Simulation summary

Formula  Symmetry  Case  Theory  Remark  Result  experiment
Cr3Ga  Pm-3n  -  PBE  -  density 7.745 g/cc; mean nearest-neighbour (NN) spacing 2.363 angstrom; length of lattice vector a 4.591 angstrom; average Cr-site bond length (14 nearest neighbors) 2.668 angstrom  a = 4.645 Å (Cr3Si type)
HfSn2S6  C2/m  at 3 GPa  HSE06@PBE  -  computed smallest valence-to-conduction band gap at the same k-point 1.540 eV  -
Y₂Mn₂N₃Cl₃  No. 187  -  LDA  -  density of states within about 0.2 eV of the Fermi energy 0.225 states/eV per atom; largest on-site spin moment 4.088 Bohr magnetons  -
ordered Ga₀.₅Al₀.₅  No. 166  (0001)-plane biaxial strain: -3%  PBEsol  -  density of states within about 0.2 eV of the Fermi energy 0.391 states/eV per atom  -
RbC₈  No. 191  (0001)-plane biaxial strain: +3%  PBE  -  length of lattice vector a 5.122 angstrom; c-axis length 5.666 angstrom; density 2.342 g/cc; mean nearest-neighbour (NN) spacing 1.668 angstrom; shortest Rb–neighbor distance in the first coordination shell 3.197 angstrom; distance from Rb to its farthest first-shell neighbor 3.197 angstrom  -
CoAg₂Cu  No. 10  -  revPBE  -  net spin moment 0.40 μB/atom  -
Ge₃C  No. 115  (110)-plane biaxial strain: +1.2%  PBEsol  -  length of lattice vector a 3.625 angstrom; c-axis length 10.41 angstrom; density 5.579 g/cc; mean nearest-neighbour (NN) spacing 2.201 angstrom; shortest Ge–neighbor distance in the first coordination shell 2.087 angstrom; distance from Ge to its farthest first-shell neighbor 2.390 angstrom  -
LiVOS  No. 156  -  r2SCAN  doubtful: it includes the strain energy of another functional's geometry  formation energy -1.64 eV per atom  -
alpha-Ti  -  -  PBE  -  density of states within about 0.2 eV of the Fermi energy 1.097 states/eV per atom; Fermi-surface average of v_F 2.726 10⁵ m/s  -
BaAlBO3F2  P-62c  +1.5% uniaxial strain along [0001], other dimensions held  r2SCAN  -  average electron effective mass 0.46 m_0  -
β-Sn  -  (001)-plane biaxial strain: +3%  TPSS  -  density of states within about 0.2 eV of the Fermi energy 0.507 states/eV per atom; Fermi-surface average of v_F 12.61 10⁵ m/s; average of the two in-plane principal stresses (tension taken as positive) 2.712 GPa  -
V9Zr  P-6m2  -  PET-MAD-S 1.6 (machine-learned potential)  -  lowest ω_opt(Γ) (< 0 if imaginary) -124.1 cm⁻¹  -
TaMoIn₆  No. 123  -  PBE  -  formation energy 0.29 eV per atom  -
Ba₂ZrHfO₆  No. 123  -  LAK  doubtful  hole effective mass (harmonic mean over directions) 1.221 m_0  -
TlAg₃Se₂  No. 12  (001)-plane biaxial strain: -1.6%  PBE  -  energy relative to the unstrained structure 1.831 meV atom⁻¹; average of the two in-plane principal stresses (tension taken as positive) -0.746 GPa  -
Zn₄S₃O  No. 8  (010) biaxial strain, ε_∥ = +2.4%, ε_⊥ = 0  PET-OMAD-S (machine-learned potential)  -  energy relative to the unstrained structure 11.82 meV atom⁻¹; average of the two in-plane principal stresses (tension taken as positive) 4.360 GPa  -
InGa₂Al₃Sb₆  No. 6  -  LDA  -  volume 29.3 Å³ per atom  -
ZnGe₂SnO₅  No. 156  -  rVV10  without LO-TO splitting  top zone-centre optical mode 535 cm⁻¹  -
BiScH6  Fm-3m  -  PBEsol  -  C44 3.54 GPa  -
Zr₂NiZnAl₂  No. 12  (001)-plane biaxial strain: -1%  PBEsol  -  length of lattice vector a 9.797 angstrom; b-axis length 3.770 angstrom; c-axis length 5.298 angstrom; density 6.120 g/cc; mean nearest-neighbour (NN) spacing 2.544 angstrom; shortest Zr–neighbor distance in the first coordination shell 2.791 angstrom  -
MgCdZn₂O₄  No. 156  P3m1 ordering, 30% unlike pairs  MACE-MPA-0 (machine-learned potential)  -  formation energy -1.73 eV per atom  -
ordered Si₁.₅Ge₀.₅C  No. 119  (001) biaxial strain, ε_∥ = -4.5%, ε_⊥ = 0  PET-OMAD-S (machine-learned potential)  -  energy relative to the unstrained structure 57.56 meV atom⁻¹; average of the two in-plane principal stresses (tension taken as positive) -16.90 GPa  -
GeSi3  R3m  +2.4% biaxial strain in the (0001) plane, other dimensions held  GW (G0W0 from PBE)  -  computed smallest valence-to-conduction band gap at the same k-point 1.222 eV  -
ordered Ge₀.₂Si₀.₈C  No. 119  uniaxial ε_[110] = +2.4%, ε_⊥ = 0  PET-OMat-S+D3(BJ) (machine-learned potential)  -  energy relative to the unstrained structure 7.195 meV atom⁻¹; applied uniaxial stress (σ > 0 for tension) 8.940 GPa  -
ordered W₀.₅Mo₀.₅Se₂  -  2D form  PBE  -  lowest ω_opt(Γ) (< 0 if imaginary) 99.89 cm⁻¹  -
Na3As-type Rb₃As  No. 194  (0001)-plane biaxial strain: +2%  PBE  -  volume 46.5 Å³ per atom  -
Sr3Zr2NbO9  P-3m1  +2.25% uniaxial strain along [11-20]  r2SCAN  -  density of states within about 0.4 eV of the Fermi energy 0.202 states/eV per atom; energy relative to the unstrained structure 3.807 meV atom⁻¹; applied uniaxial stress (σ > 0 for tension) 4.435 GPa  -
LaSc₂SbO₆  No. 155  -  PBE  -  volume 13.4 Å³ per atom  -
CdHgZnTe3  P3m1  -  PET-OMat-S (machine-learned potential)  -  volume 34.2 Å³ per atom  -
KYSn2O6  Amm2  -  LDA  doubtful: it includes the strain energy of another functional's geometry  formation energy -2.42 eV per atom  -
HfSSe  No. 156  (0001)-plane biaxial strain: -0.5%  r2SCAN  -  computed band gap 0.78 eV  -
Nb₄V₂C₃N₃  No. 156  -  PET-OMat-S (machine-learned potential)  -  Hill-averaged shear modulus G_H 111.6 GPa; polycrystalline Young's modulus (Hill) 294.1 GPa; C11 418.6 GPa; C12 192.8 GPa; C13 191.9 GPa; C33 431.9 GPa  -